transition-state theory on r²SCAN+rVV10 run on amorphous WO3 with 4.1 OH per nm² (a model of tungsten's native oxide), carrying the product of O-H* + Ru(EtCp)(NC4H4) → O-Ru(EtCp)* + pyrrole, reaction Ru(EtCp)* + H2 → RuH* + EtCpH, 1.46 nm² supercell, gas pressure 10 Pa (remark: not checked against measurements; a lower path may exist; one patch of a glass that a learned potential made; the reference surface relaxed to a lower form; with estimated vibrations) finished: log10 of the reverse rate constant in s⁻¹ at 250 °C = 7.7
rev-vdW-DF2//r²SCAN+rVV10 run on amorphous HfO₂ surface bearing 6.7 OH groups per nm², reaction ZnEt2 → ZnEt* + Et* (ZnEt2 = diethylzinc), 1.19 nm² of surface per supercell (remark: r2SCAN+rVV10 missed its lab check on barriers; one patch of a glass that a learned potential made) finished: surface reaction barrier starting from the adsorbed state = 0.66 eV, TS energy relative to separated reactants = -0.09 eV